First-principles data

LAK on r2SCAN geometries run on amorphous 10:1:1 indium-gallium-zinc oxide, O atom (bonded to 3 In; to 4 In without the defect; 3.33 Å from the defect) at an O vacancy holding one H (charge -1; as H on metal; the missing O was bonded to 3 In; nearest metals In at 2.1 Å, In at 2.2 Å, In at 2.3 Å, In at 2.6 Å and In at 3.6 Å) (remark: such values missed their lab check; a learned potential made the glass; it may ionize in a larger cell; metals trap two of the electrons, and in HSE06 such forms are almost never as stable as charge +1) finished: ¹⁷O quadrupolar coupling constant C_Q = 3.21 MHz
LAK on r2SCAN geometries run on amorphous 1:2:1 indium-gallium-zinc oxide, O atom (bonded to 2 Ga and 1 Zn at 1.81 to 1.98 Å), melt-quench model no. 4, without defects (remark: such values missed their lab check; a learned potential made the glass) finished: ¹⁷O quadrupolar coupling constant C_Q = 4.72 MHz
HSE06 on r2SCAN geometries run on InGaZnO4 (amorphous), O atom (bonded to 1 In, 2 Ga and 1 Zn at 1.87 to 2.17 Å), melt-quench model no. 4, without defects (remark: such values missed their lab check; a learned potential made the glass) finished: ¹⁷O quadrupolar coupling constant C_Q = 3.67 MHz
HSE06 on r2SCAN geometries run on In-Zn-O in the amorphous phase (In:Zn at. ratio 1:1), O atom (bonded to 4 Zn; 3.16 Å from the defect) at interstitial H (charge -1; as H on metal; nearest metals In at 1.8 Å, Zn at 2.3 Å, Zn at 2.7 Å, Zn at 2.9 Å and Zn at 3.0 Å) (remark: such values missed their lab check; a learned potential made the glass; usually not the lowest form at this charge; includes a lasting rearrangement of the glass) finished: ¹⁷O quadrupolar coupling constant C_Q = -1.89 MHz
DFT (r2SCAN) run on amorphous 2:1:1 indium-gallium-zinc oxide, O atom (bonded to 1 In, 1 Ga and 1 Zn; 2.60 Å from the defect) at interstitial H (charge +1; as a hydroxyl; nearest metals Ga at 2.4 Å, In at 2.7 Å, In at 2.8 Å, Ga at 2.9 Å and Zn at 3.0 Å) (remark: such values missed their lab check; a learned potential made the glass) finished: ¹⁷O quadrupolar coupling constant C_Q = 5.72 MHz, EFG asymmetry parameter η = 0.60
HSE06 on r2SCAN geometries run on amorphous 2:1:2 indium-gallium-zinc oxide, O atom (bonded to 2 In and 2 Zn at 2.02 to 2.19 Å), melt-quench model no. 2, without defects (remark: such values missed their lab check; a learned potential made the glass) finished: ¹⁷O quadrupolar coupling constant C_Q = 3.56 MHz
DFT (r2SCAN) run on Ga-Zn-O in the amorphous phase (Ga:Zn at. ratio 1:1), O atom (bonded to 3 Ga; 3.15 Å from the defect) at an O vacancy (charge 0; the missing O was bonded to 2 Ga and 2 Zn; nearest metals Ga at 1.4 Å, Ga at 1.6 Å, Zn at 2.3 Å, Zn at 2.8 Å and Zn at 2.9 Å) (remark: such values missed their lab check; a learned potential made the glass) finished: ¹⁷O quadrupolar coupling constant C_Q = 5.37 MHz, EFG asymmetry parameter η = 0.31
LAK on r2SCAN geometries run on amorphous In-Ga-Zn oxide (In:Ga:Zn = 4:1:1), O atom (bonded to 4 In; 3.90 Å from the defect) at interstitial H (charge +1; as a hydroxyl; nearest metals In at 2.7 Å, In at 2.8 Å, In at 2.9 Å, In at 3.0 Å and In at 3.1 Å) (remark: such values missed their lab check; a learned potential made the glass; includes a lasting rearrangement of the glass) finished: ¹⁷O quadrupolar coupling constant C_Q = 2.69 MHz